DFT results

Crystal & Symmetry & Functional & Computed electronic band gap [eV] \\
\hline
barium antimonide Ba3Sb2 & I-42d & r2SCAN+rVV10 & 0.30 \\
zirconium titanium nitride Zr2TiN4 & Pna21 & r2SCAN meta-GGA & 0.00 \\